We ran r²SCAN on Bi2Ge2Se5 in Cm, No. 8 and found that its atomic volume is 28.2 Å3/atom. When Cd3S2Te4Zn3 in Pm, No. 6 is calculated with Stillinger-Weber (force field), the atomic volume is 27.8 Å3/atom. We ran PET-MAD-S 1.6 (machine-learned potential) on the molybdenum tungsten antimonide Mo3WSb6 in Cm, No. 8 and found that its atomic volume is 21.4 Å3/atom. When the rhodium palladium platinum oxide Rh4PdPt3O8 in R-3m, No. 166 is calculated with MACE-MPA-0 (machine-learned potential), the atomic volume is 12.4 Å3/atom. When the Hf-Co-Ni-In compound HfCoNiIn in F-43m, No. 216 is calculated with HSE12s, the atomic volume is 15.7 Å3/atom. We ran r²SCAN+D3(BJ) on Cl2Se2Zr in C2/m, No. 12 and found that its atomic volume is 24.8 Å3/atom. We ran HSE06 on CdLi2S4Si in I-4, No. 82 and found that its atomic volume is 20.9 Å3/atom. When Cu2HgGeS3Se in Cm is calculated with PBEsol, the atomic volume is 20.3 Å3/atom. When In2AlSb3 in Cm is calculated with PBEsol, the atomic volume is 25.4 Å3/atom. We ran PBEsol on Sr2Zr3O8 in C2/m and found that its atomic volume is 15.1 Å3/atom. When InSb2Se in P-1, No. 2 is calculated with r²SCAN, the atomic volume is 34.7 Å3/atom. We ran PBEsol on SrMgZn in P4/nmm and found that its atomic volume is 27.2 Å3/atom. We ran PBEsol on the V-Ir-Co-Al compound VIrCoAl in F-43m, No. 216 and found that its atomic volume is 12.7 Å3/atom. We ran PBEsol on the Ca-Mg-In compound CaMgIn in Pnma, No. 62 and found that its atomic volume is 26.8 Å3/atom. When the Y-Sc-Rh-Pb compound Y3Sc3RhPb2 in P-62m, No. 189 is calculated with r²SCAN, the atomic volume is 25.5 Å3/atom. We ran PBEsol on AlIn3ScTe6Y in C2, No. 5 and found that its atomic volume is 29.6 Å3/atom.